Calculated properties

When an interstitial H atom near the interface of a GeO2 layer on Ge(111) (on the a-GeO2 side, 5.8 Å from interface 1, bonds to O: 1 at charge +1, 1 at charge -1) is calculated with HSE (remark: one site in one model; one charge is only metastable; includes a wider rearrangement of the stack; the H stays a proton, with its electrons on the stack's own atoms; its depth differs with its charge; this method missed its lab check), the Et − Ev (+1/-1), a-GeO2 is 4.28 eV and the trap depth below the conduction band of amorphous GeO2, +1/-1 transition is 0.91 eV.
We ran r2SCAN+rVV10 on a GaSe-type In2SeTe homobilayer with Te-terminated inner faces, Se-terminated outer faces and In pairs mid-layer, sliding from the AbbA BccB to the AbbA CaaC stacking (stacking sequence read from the bottom up, capital letters denote anions) (remark: not checked against measurements) and found that its unit-cell parameter frozen at the single-layer value is 4.154 Å, its magnitude of the electrostatic potential step across a lone GaSe-type In2SeTe layer on this lattice is 0.290 V, its change in the vacuum-to-vacuum electric potential difference, top minus bottom is 55.4 mV, its switchable out-of-plane polarization P_2D (half the absolute change in dipole per area) is 0.245 pC/m, its binding energy between the layers is 14.64 meV/Å² and its sliding energy barrier is 18.95 meV per unit cell.
When a Zn atom (neighbours O at 1.88, 1.90 and 1.95 Å; nearest metal In at 3.02 Å; 4.5 Å from the defect) at an O vacancy holding one H (charge 0; as H on metal; the missing O was bonded to 3 In; nearest metals In at 2.0 Å, In at 2.3 Å, Zn at 2.8 Å, In at 2.8 Å and Zn at 3.2 Å) in amorphous In-Zn oxide (In:Zn = 1:1) is calculated with HSE06 on r2SCAN geometries (remark: not checked against measurements; a learned potential made the glass; it may ionize in a larger cell; the isotropic part lacks core polarization; this form is never the stable one in HSE06), the isotropic ⁶⁷Zn hyperfine coupling constant is 39.8 MHz, the zinc-67 principal hyperfine parameter A of smallest magnitude is 33.3 MHz, the intermediate-magnitude principal value of the ⁶⁷Zn hyperfine tensor is 36.0 MHz and the ⁶⁷Zn hyperfine tensor eigenvalue of greatest magnitude is 50.2 MHz.
When a C atom (in a molecule with no bond to the surface; bonded to H, 2 C and Ru; one of 8 alike) of intact adsorbed Ru(EtCp)2 on amorphous HfO2 with 6.7 OH per nm² (coverage 0.84 per nm²) is calculated with PBEsol ΔSCF on r2SCAN+rVV10 geometries (remark: its lab check passed, but had no case like this; one small patch, and a learned potential made the glass), the BE(C 1s) relative to E_vac of the surface prior to adsorption (single-line experimental calibration) is 289.22 eV.
We ran HSE06 ΔSCF on r2SCAN+rVV10 geometries on a Cl atom (bonded to Ti, and to Ti of the surface; one of 3 alike) of intact adsorbed TiCl4 on bare, unpassivated (101) surface of the anatase polymorph of TiO2 (adsorbate coverage of 0.86 per nm²) (remark: its lab check passed, but had no case like this) and found that its BE(Cl 2p3/2) relative to E_vac of the surface prior to adsorption (single-line experimental calibration) is 203.77 eV.
We ran rev-vdW-DF2 on the sublimation Au2(C10H17N2)2(s) → Au2(C10H17N2)2(g) (C10H17N2 has SMILES CC1(C)CC2CC(C)(C)[N-]C2=N1) (molecular crystal, space group Pbca, 4 formula units per primitive cell) (remark: this method missed its lab check on differences between like compounds; probably too high, as the crystal has no thermal expansion or disorder) and found that its entropy change on sublimation at 298 K and 1 bar is 228 J/(mol K).
We ran r2SCAN with half a core hole on an O atom (neighbours In at 2.04 Å (which has 5 O), In at 2.10 Å (5 O), In at 2.10 Å (5 O); 3.03 Å from the defect) at an O vacancy (charge +2; the missing O was bonded to 4 In and 1 Zn; nearest metals Zn at 2.3 Å, In at 2.4 Å, In at 2.4 Å, In at 2.5 Å and In at 2.8 Å) in amorphous In-Zn oxide (In:Zn = 2:1) (1 eV broadening, energy scale calibrated to ZnO's measured peak) (remark: such values missed their lab check; a learned potential made the glass; includes a lasting rearrangement of the glass) and found that its O K-edge absorption threshold (taken at a cross-section of 0.25 Mb) is 530.86 eV, its intensity-weighted mean energy of the O K-edge absorption (528–548 eV) is 538.58 eV, its X-ray absorption peak energy Ep (O K edge, 1st of 3 peaks) is 532.9 eV, its photon energy of O K-edge absorption peak 2 of 3 is 537.3 eV and its E_peak (O K-edge absorption, peak 3 of 3) is 541.0 eV.
When Ag in fcc Ir (at the Σ7 (321)[-111] STGB) (taking the place of iridium atoms, 3.62 solute atoms per square nanometre) is calculated with r²SCAN (remark: the solute changed the boundary's structure), the d_min(Ag-Ir) is 2.77 Å, the Bader partial charge on the Ag solute is 0.25 e and the additional expansion perpendicular to the boundary plane vs. the clean boundary is 0.20 Å.
We ran LAK on r2SCAN geometries on an O atom (bonded to 1 Ga and 3 Zn; 3.12 Å from the defect) at an O vacancy holding one H (charge -1; as H on metal; the missing O was bonded to 2 In and 1 Ga; nearest metals In at 1.9 Å, Ga at 1.9 Å, In at 2.4 Å, Zn at 2.6 Å and Zn at 3.3 Å) in amorphous indium gallium zinc oxide with an atomic ratio of In:Ga:Zn = 2:1:3 (remark: such values missed their lab check; a learned potential made the glass; it may ionize in a larger cell; metals trap two of the electrons, and in HSE06 such forms are almost never as stable as charge +1) and found that its oxygen-17 quadrupolar coupling C_Q is -3.16 MHz.
We ran HSE06-D3(BJ)//r2SCAN+rVV10 on the reaction ZrH3* + F* → Zr vacancy + ZrH3F(g) at a top Zr atom (originally bonded to 6 F) on amorphous-phase ZrF4 (1.39 nm² supercell) (remark: not checked against measurements; one site of one small amorphous model) and found that its desorption energy of the etching product is 3.93 eV.
We ran r2SCAN+rVV10 on a single germanium adatom on a bare TiC(100) surface (remark: not checked against measurements) and found that its energy change on adsorbing an isolated atom on the surface (negative if bound) is -3.446 eV.
When CH3CH2OH* → CH3CHOH* + H* on Ru(0001) at a MeCp precoverage of 1.9 nm⁻² (supercell area of 1.59 nm²) is calculated with harmonic transition-state theory on rev-vdW-DF2 (remark: this method missed its lab check on clean surfaces' barriers; any barrier to entering the layer is left out), the common logarithm of the reaction probability per surface collision from the gas phase at 300 °C, layer blocking not included is -4.1.
When interstitial H near the interface of Al2O3 on Al0.25Ga0.75N(0001) (2.4 Å into the Al0.25Ga0.75N from interface 2, the N face, (000-1), of Al0.25Ga0.75N against Al2O3, bonded to 1 N at charge +1, bonded to 2 Al + 1 Ga at charge -1) is calculated with HSE (remark: one site in one model; this method missed its lab check; includes rebonding), the 1D configuration coordinate offset ΔQ, charge states +1/-1 is 5.5 amu^½ Å.
We ran optB86b-vdW on a bilayer of HfSSe (Se-Hf-S from the bottom) on HfS2 in AbC AbC stacking (sites lettered from the bottom, anions in capitals, strained to a common lattice) (remark: not checked against measurements; sensitive to the choice of valence shells) and found that its distance from the top atomic plane of the lower layer to the bottom atomic plane of the upper layer is 2.996 Å.
When Rh(CH2CHCH2)(CO)2 adsorbed on Rh(211) precovered with 11.2 H per nm² (1.07 nm² cell) is calculated with optB88-vdW//rev-vdW-DF2 (remark: the same calculation in rev-vdW-DF2 missed its lab check on clean surfaces; it binds differently on the clean surface), the adsorption energy difference from the bare surface (positive if weaker) is 1.05 eV.
When a defect pair of a substitutional As atom and a substitutional Pt atom in Si (spin magnetic moments of 0 and 1 μB in charge states +1 and 0, respectively) is calculated with HISS + one-dimensional multiphonon theory with HSE06 coupling (remark: from an extrapolated curve; other routes probably dominate; such values missed their lab check badly, and real capture can be far faster), the electron-capture cross section of the +1 charge state at 300 K, direct multiphonon process is 9.3e-22 cm² and the σp (direct multiphonon, 300 K, q = 0) is 1.8e-21 cm².